In2GaN3 (space group Cc, #9); PBE; volume: 14.5 Å³/atom